First-principles data

According to DFT-HSE06, Al4N2PAs [R3m, #160] has a density of states within about 0.2 eV of the Fermi energy of 0.061 states/eV per atom. According to SCAN, NbCoMo4 intermetallic [Cmm2, #35] (+2.4% equibiaxial strain in (001), other strain components zero) has a density of states within about 0.2 eV of the Fermi energy of 0.761 states/eV per atom. At the LAK level, Ru2AuAl3 intermetallic [Cmmm, #65] shows a density of states within about 0.2 eV of the Fermi energy of 0.172 states/eV per atom. According to SCAN+rVV10, Sc3TaO [Pm-3m] has a density of states within about 0.2 eV of the Fermi energy of 1.269 states/eV per atom.